## hydroxylated α-cristobalite SiO2(101) with 4.9 single silanols per nm², reaction O-Ni(iPr-amd)* + H2S → O-Ni(SH)* + HiPr-amd (co-reactant's ligand exchange; following O-H* + Ni(iPr-amd)2 → O-Ni(iPr-amd)* + HiPr-amd; the grafted Ni is bonded to one O and one OH of the surface; iPr-amd = N,N'-diisopropylacetamidinato), 1.63 nm² cell
r2SCAN+rVV10 results
remark: the reference surface isn't in its lowest form; the reference surface relaxed to a lower form
TS bond length of the longer of the two Ni–N bonds that are cleaved: 1.97 angstrom
lower bound on the imaginary frequency of the transition state: 432 cm⁻¹